Computed values

r²SCAN run on K1 Nb1 S4 Sc2(001) surface in P2/c, No. 13 (remark: perhaps lowered by a distortion) finished: surface energy σ = 0.60 J/m²
HSE06+D3 run on uranium oxytetrafluoride in Cmc2_1, No. 36 finished: calculated minimum direct energy gap = 4.40 eV, calculated band gap with SOC = 3.91 eV, calculated density = 5.37 g cm⁻³, energy above the convex hull of competing phases = 132 meV/atom
GGA-PBEsol run on C1 Pd1 Zr2 in Cmcm, No. 63 finished: ΔEf = -0.78 eV per atom
r²SCAN run on Ca2 O7 Pt2 in Fd-3m, No. 227 finished: net magnetic moment μ = 0.18 μB/atom